Computed values

When Sr₁₂Ga₁₄O₃₃ in P1 is calculated with HSE06, the calculated energy band gap is 3.70 eV.
When La₁₂Sn₃TcO₂₄ in R-3 is calculated with HSE06, the calculated energy band gap is 2.41 eV.
We ran HSE06+D3 on B3AsP2 in Cmc21 and found that its calculated energy band gap is 1.66 eV.
When TlCd₃O(OH)₄F₃ in P2₁ is calculated with HSE06+D3, the calculated energy band gap is 2.67 eV.
We ran r2SCAN on VMoC2 in R-3m and found that its calculated energy band gap is 0.00 eV.
We ran B3LYP on LiY₇Cu₁₆O₃₂ in P2 and found that its calculated energy band gap is 1.71 eV.
When BaLaZr3Ru2SnS in P4/nmm is calculated with r2SCAN, the calculated energy band gap is 0.00 eV.
When CdI2-type SiS₂ is calculated with HSE06, the calculated energy band gap is 2.18 eV.